Computed values

Calculations on RuCr3Sr8O16 in I422 with r2SCAN with spin–orbit coupling yield an orbital moments (spins along c, Ru) of -0.010 μB and an orbital moments (spins along [1 −1 0], Ru) of -0.009 μB. Calculations on NiAgBr4 in P2/m with r2SCAN meta-GGA yield a Curie Weiss temperature of 88 K. With r2SCAN with HSE06 band edges, we obtain for interstitial Y (Y_i) in rhombohedral YOF in R-3m a unpaired electrons (charge +1) of 2. With GW (G₀W₀@r2SCAN), we obtain for TiZrPb2O6 in P4mm a calculated band gap of 3.26 eV.